## amorphous ZrF4, reaction Zr* + NH3(g) → Zr(NH3)* at a top Zr atom (originally bonded to 6 F), 1.39 nm² cell
rev-vdW-DF2//r2SCAN+rVV10 results
remark: not checked against measurements; one site of one small amorphous model
reaction energy of the ligand's uptake: -1.33 eV